Calculated properties

Task: estimate the G0W0@r²SCAN, before the exciton result for H4 Na3 Rh1 [I4/mmm].
Answer: calculated QP gap E_g (G₀W₀, no e–h interaction) 1.88 eV

Task: estimate the DFT (r2SCAN) result for Tc4Al11 [P-1].
Answer: volumetric mass density 5.10 g/cm³, signed distance to the hull of all other phases (positive above) -48 meV per atom, cohesion energy 4.81 eV/atom and total DOS at the Fermi energy 0.33 per eV per atom